Crystal	Symmetry	Case	Functional	Remark	Result
beta-Si3N4	-	magnesium-titanium pair (Mg_Si–Ti_Si), M_tot = 0 μ_B at q = -2, M_tot = 1 μ_B at q = -3	HSE06 + one-dimensional multiphonon theory	the pair isn't bound at some charges; the repulsion is overstated; such values missed their lab check badly, and real capture can be far faster	electron capture cross section by direct multiphonon emission at 300 K for the defect in charge state -2 8.6e-20 cm²; electron capture cross section by direct multiphonon emission at 150 K for the defect in charge state -2 2.8e-21 cm²; electron capture cross section by direct multiphonon emission at 450 K for the defect in charge state -2 4.1e-19 cm²; direct multiphonon electron capture coefficient at 300 K for the defect in charge state -2 1.2e-12 cm³/s; activation energy of the electron capture cross-section near 300 K, charge state -2 0.11 eV
MgZnO2 (Pmc21) with Nb on 3.12% of the Mg sites (6.6×10²⁰ cm⁻³)	-	ordered alloy, periodic array of neutral dopants, at the undoped r2SCAN lattice, no spin-orbit coupling	TASK on r2SCAN geometries	the same calculation in HSE06 missed its lab check	BM shift (undoped host, RBA, same electron density n) 0.695 eV; electron effective mass from the plasma frequency (undoped host, rigid bands, same n) 0.459 m_e; unscreened plasma energy of the undoped host in the rigid-band approximation at the same electron concentration 1.41 eV
(100)-oriented Si0.5Ge0.5 with a 2×1 surface whose dimer atoms each carry one H	-	etch step (*Ge)(*Si)(*SiH)GeH + H2O(g) → (*Si)(*SiH)GeH(OH) + *GeH (H2O breaking the Ge-Ge back bond), reacting Ge (pre-reaction bonds Ge–H 1.54, Ge–Si 2.40/2.46, Ge–Ge 2.44 Å), 2.44 Å bond broken, 1.22 nm² slab cell	transition-state theory on r2SCAN+rVV10	this method missed its lab check on barriers; one random arrangement of the alloy	common logarithm of the rate in s⁻¹ per empty site for crossing the barrier from the gas at 1 Torr and 25 °C -22.2; common logarithm of the rate in s⁻¹ per empty site for crossing the barrier from the gas at 1 Torr and 250 °C -11.7; common logarithm of the rate in s⁻¹ per empty site for crossing the barrier from the gas at 1 Torr and 600 °C -5.9; log₁₀[k(25 °C)/s⁻¹] for reaction from the adsorbed complex -16.6; log₁₀[k(250 °C)/s⁻¹] for reaction from the adsorbed complex -4.7
zinc-blende InAs	-	gold replacing indium (Au_In), neutral defect with 2 unpaired electrons	r2SCAN + T-matrix and Boltzmann transport	this method missed its lab check; leaves out scattering by the defect's spin or reorientation; the host's gap nearly or wholly closes in this functional; sensitive to a small gap between the defect's levels	lattice heat conductivity for 1 × 10¹⁷ defects per cubic centimetre at 300 K 24.0 W/m-K; phonon thermal conductivity at 300 K and a defect density of 1 × 10¹⁸ cm⁻³ 22.6 W/m-K; kL (300 K, defect conc. 1e19 cm⁻³) 17.1 W/m-K; lattice thermal conductivity at 300 K for a defect concentration of 1 × 10²⁰ cm⁻³ 9.13 W/m-K; lattice thermal conductivity at 300 K for a defect concentration of 1 × 10²¹ cm⁻³ 3.61 W/m-K
Os	P63/mmc	Au migration by the vacancy mechanism, on Os's site, paired with a vacancy of Os	DFT (r2SCAN)	this method missed its lab check on differences between solutes	activation energy of diffusion with equilibrium vacancies 5.84 eV; extrinsic diffusion activation energy (fixed vacancy concentration) 2.56 eV
Mo	Im-3m	randomly placed Ar atoms on Mo sites, 6.0 per 100 lattice sites	r2SCAN on PBEsol geometries	-	DOS at EF 0.60 states/(eV atom)
Ta	Im-3m, #229	Au_Ta at the 1/2⟨111⟩ edge dislocation, 1/2⟨111⟩(110) slip system, dislocation line along ⟨112⟩, one defect every 8.0 Å along the dislocation	RPBE on PBEsol geometries	the same calculation in r2SCAN missed its lab check	binding energy to the dislocation (positive = attractive) 0.15 eV
zinc-blende ZnS	-	phosphorus replacing sulfur (P_S), M_tot = 1 μ_B at q = +2, M_tot = 0 μ_B at q = +1	DD-r2SCAN	one charge is never the lowest (negative U); from an extrapolated curve; such barriers missed their lab check, and real ones can be far lower	Eb,p (classical, CC diagram, q = +1 before capture) 0.05 eV; Marcus hole-capture barrier, q = +1 0.06 eV
2H-MoSe2	P63/mmc, #194	erbium replacing molybdenum (Er_Mo), each chemical potential set to the energy per atom of the pure element	rev-vdW-DF2 with HSE06 band edges	the guest's 4f shell is frozen; not checked against measurements	defect formation energy E^f for a mid-gap Fermi level -0.05 eV; favoured charge state with the Fermi energy at the middle of the band gap -2 e
Ni(001)/ZrO2(100)/Ni(001) heterostructure in short circuit with ZrO2 in the P42/nmc phase	-	8 cation planes, film clamped to the polar phase's lattice, pseudocubic indices, fourfold axis in-plane along the polar phase's long axis, fcc Ni strained to the film, abrupt single-domain model	LDA on r2SCAN+rVV10 geometries	the same calculation in HSE06 missed its lab check	mean electron SBH of the two contacts 0.85 eV; valence band offset to the electrode Fermi level, averaged over both interfaces 3.16 eV
cleavage of hydrogen from surface-bound AlH2I, with AlHI and H both staying adsorbed, on NiAl(100) terminated by aluminum	-	-	harmonic transition-state theory on optB88-vdW//rev-vdW-DF2	the same calculation in rev-vdW-DF2 missed its lab check on barriers	base-10 logarithm of the forward reaction rate constant in s⁻¹ at 200 °C 10.0; base-10 logarithm of the forward reaction rate constant in s⁻¹ at 300 °C 10.7; base-10 logarithm of the forward reaction rate constant in s⁻¹ at 400 °C 11.1; lg(k_rev/s⁻¹) at 300 °C, site-normalised, unit coverages 8.9; log10 of the reactive sticking probability at 300 °C 0.0
added chlorine atom in amorphous Al60Ti40	-	averaged over cells, 50% occupancy of the most stable site in equilibrium with ideal Cl2 gas	DFT (r2SCAN)	not checked against measurements; a site's energy may be too low, if the glass itself settled; a most stable site has a host atom moved to another place, and a lower one may have been missed; the glass itself settled at a site, which makes this unsure; a learned potential made the glass	gas pressure at 25 °C as log₁₀(p/bar) -14.5; gas pressure at 100 °C as log₁₀(p/bar) -9.7; gas pressure at 400 °C as log₁₀(p/bar) -1.4
MgO	Fm-3m, #225	osmium replacing magnesium (Os_Mg), charge +1, spin 1/2, about D4h symmetry, nucleus: O with 6 Mg at 2.07 to 2.11 Å, 4.69 Å from the atom with the most spin, mean of 8 alike	r2SCAN on HSE06 geometries	in a test radical the isotropic part was over 25% off the all-electron value	a_iso(¹⁷O) -0.70 MHz; anisotropic part b of the ¹⁷O hyperfine interaction (A∥ = a_iso + 2b) -0.31 MHz
the aqueous cleavage of the Si-Ge bond of Si(GeH3)(OH)2-GeH3 (a cluster model of SiGe) by water	-	no further explicit waters, etchant at 1 mol/L, direct path with no adduct	B3LYP-D4/C-PCM	this method missed its lab check; ωB97M-V's barriers for Ge and SiGe are far above those from measured etch rates	ΔG(lower → upper point) at T = 25 °C using the barrier-determining pair from ωB97M-V 139.2 kJ/mol
amorphous ternary oxide containing gallium and zinc in a mole ratio of 1 to 5	-	O atom (neighbours Ga at 1.79 Å (which has 4 O), Zn at 1.92 Å (3 O), Zn at 1.93 Å (4 O); 2.71 Å from the defect) at an O vacancy (charge 0; the missing O was bonded to 1 Ga and 2 Zn; nearest metals Ga at 1.6 Å, Zn at 1.6 Å, Zn at 1.7 Å, Zn at 3.2 Å and Ga at 3.3 Å), 1 eV smearing, energy calibration from the experimental ZnO peak position	LAK with a full core hole on r2SCAN geometries	such values missed their lab check; a learned potential made the glass	X-ray absorption onset E_onset at the O K edge (0.25 Mb criterion) 531.89 eV; centroid energy of the O K-edge absorption spectrum between 528 and 548 eV 538.56 eV; energy of the sole O K-edge XANES peak 536.4 eV
H-covered (111) surface of diamond	-	neutral As atom on C's site, periodic surface cell, 0.88 nm²	HSE06-D3(BJ)//r2SCAN+rVV10	r2SCAN+rVV10 missed its lab check; a carrier lies partly on the slab's underside; includes a rearrangement of the surface; its electronic state is in doubt; other bonds change too	layer-8-to-surface segregation energy, negative if favored -3.57 eV
(0001)-oriented wurtzite Al0.86B0.14N between short-circuited silicon-terminated CoSi2(111) electrodes	-	8 cation planes thick, ordered alloy with zigzag chains of the rarer cation, fluorite-type CoSi2 strained to fit the film, abrupt single-domain model, planes counted from the interface that the polarization points away from	r2SCAN+rVV10	not checked against measurements; the electrode is strained by up to 7.1%; an electrode reconstructed	out-of-plane polar cation–anion displacement δz in cation plane 7 0.57 Å; out-of-plane polar cation–anion displacement δz in cation plane 8 0.58 Å
m-HfO2	-	nitrogen-titanium pair (N_O–Ti_Hf), charge +3, on the O site with 3 Hf at 2.04 to 2.14 Å, atom: O with 1 N at 1.46 Å, 1 Ti at 1.97 Å and 2 Hf at 2.40 to 2.75 Å, 1.5 Å from the defect	PBEsol ΔSCF on r2SCAN geometries	such values missed their lab check	O 1s XPS chemical shift vs. the equivalent site in the defect-free crystal 2.86 eV; O 1s binding energy minus its site-averaged value in the defect-free lattice 2.62 eV
Re	P63/mmc, #194	one carbon atom captured by a single vacancy, C adjacent to 5 Re	DFT (r2SCAN)	-	shortest carbon-rhenium distance 2.02 Å; off-center displacement of C from the vacancy at the nearest ideal Re site 1.75 Å
added fluorine atom in amorphous Ir45Ta55	-	strongest binding site in one cell, Ta neighbor distances 2.08/2.13/2.17 Å	DFT (r2SCAN)	a most stable site has a host atom moved to another place, and a lower one may have been missed; a learned potential made the glass	atoms-in-molecules (AIM) net charge on the F atom -0.80 e; estimated partial volume per F atom 0.0 Å^3; Δr_max over all host atoms (found for Ir) 2.67 Å
alpha-quartz SiO2	P3221	P on Si's site next to interstitial O, net spin 0 μB at charge +1 and 1 μB at charge 0, in a metastable form at charge 0	DFT (r2SCAN)	this method missed its lab check	(1+/0) level relative to the valence band maximum 1.74 eV; (1+/0) level's depth below the conduction band minimum 4.86 eV
TiSi	Pnma	Ag migration by the vacancy mechanism, on Si's site, paired with a vacancy of Si, axes b < c < a	PBEsol on r2SCAN geometries	not checked against measurements; an upper bound; activation energies built on it missed their lab check	activation energy for migration in the [100] direction 2.89 eV; upper bound on the barrier to 3D long-range migration, Em 2.97 eV; energy of the highest solute–vacancy exchange transition state above the lowest-energy solute–vacancy pair 2.48 eV
polar orthorhombic (Pca21) HfO2 with Gd on 12.5% of the cation sites and compensating vacancies on 3.12% of the O sites	-	on a (001) polar-phase template at +2% epitaxial strain, in its own energetically favored orientation, one Hf28Gd4O62 quasirandom configuration	DFT (r2SCAN)	not checked against measurements	pseudocubic lattice parameter, shortest axis 5.028 Å; intermediate pseudocubic lattice parameter 5.179 Å; largest of the three pseudocubic cell lengths 5.379 Å
gas-phase MoH(O)2Br + SiH4 ligand-exchange product complex before dissociation into MoH2(O)2 and SiH3Br	-	multiplicity: singlet	ωB97M-V//ωB97X-D3(BJ)	not checked against measurements	enthalpy relative to the separated reactants at 298 K 27.0 kJ/mol